Calculations on the etch step (*Si)2(*SiF)SiF + HF(g) → (*Si)2SiF2 + *SiHF (HF breaking the Si-Si dimer bond; biaxially strained by -2%) on Si(100)-(2×1), with one F on each dimer atom (1.14 nm² cell) with transition-state theory on r2SCAN+rVV10 (remark: this method missed its lab check on barriers) yield a log10 reaction rate (s⁻¹ per free site, from gas, 1 Torr, 25 °C) of -15.9, a log10 reaction rate (s⁻¹ per free site, from gas, 1 Torr, 250 °C) of -7.9, a log10 reaction rate (s⁻¹ per free site, from gas, 1 Torr, 600 °C) of -3.5, a base-10 logarithm of the first-order rate constant in s⁻¹ for reaction of the adsorbed reactant at 25 °C of -12.8, a base-10 logarithm of the first-order rate constant in s⁻¹ for reaction of the adsorbed reactant at 250 °C of -2.0 and a base-10 logarithm of the first-order rate constant in s⁻¹ for reaction of the adsorbed reactant at 600 °C of 3.7.
Calculations on the reaction O-Hf(C5H5)(NMe2)2* + NH3 → O-Hf(C5H5)(NH2)(NMe2)* + HNMe2 (co-reactant's ligand exchange; following O-H* + HfCp(NMe2)3 → O-Hf(C5H5)(NMe2)2* + HNMe2; the grafted Hf is bonded to one O of the surface) on low-cristobalite SiO2(101) with 4.9 single silanol groups per square nanometre (1.63 nm² cell) with transition-state theory on HSE06-D3(BJ)//r2SCAN+rVV10 (remark: r2SCAN+rVV10 missed its lab check on barriers; a higher saddle may lie on the way; a lower path may exist) yield a base-10 logarithm of the per-site rate (s⁻¹, per free site) of barrier crossing from the gas at 1 Torr and 100 °C of -4.5, a base-10 logarithm of the per-site rate (s⁻¹, per free site) of barrier crossing from the gas at 1 Torr and 200 °C of -3.1, a base-10 logarithm of the per-site rate (s⁻¹, per free site) of barrier crossing from the gas at 1 Torr and 300 °C of -2.2, a base-10 logarithm of the per-site rate (s⁻¹, per free site) of barrier crossing from the gas at 1 Torr and 400 °C of -1.5, a log₁₀ of the first-order rate constant for reaction from the adsorbed state, in s⁻¹, at 100 °C of -2.8 and a log₁₀ of the first-order rate constant for reaction from the adsorbed state, in s⁻¹, at 200 °C of 0.4.
With transition-state theory on ωB97M-V//r2SCAN+rVV10 with a CCSD(T) cluster correction, we obtain for the reaction Si3H8(g) + H* → SiH3* + Si2H6(g) (exchange with a surface group; the molecule's Si atom gives one of its own H atoms to the leaving group, and takes the surface's) at a surface Ge atom next to Si on H-passivated Si(001)-(2×1) (2.36 nm² cell) (remark: not checked against measurements) a base-10 logarithm of the per-site rate (s⁻¹, per free site) of barrier crossing from the gas at 1 Torr and 400 °C of -9.4, a base-10 logarithm of the per-site rate (s⁻¹, per free site) of barrier crossing from the gas at 1 Torr and 600 °C of -7.0, a base-10 logarithm of the per-site rate (s⁻¹, per free site) of barrier crossing from the gas at 1 Torr and 800 °C of -5.4, a base-10 logarithm of the per-site rate (s⁻¹, per free site) of barrier crossing from the gas at 1 Torr and 1000 °C of -4.3, a log₁₀ of the first-order rate constant for reaction from the adsorbed state, in s⁻¹, at 400 °C of -1.5 and a log₁₀ of the first-order rate constant for reaction from the adsorbed state, in s⁻¹, at 600 °C of 1.7.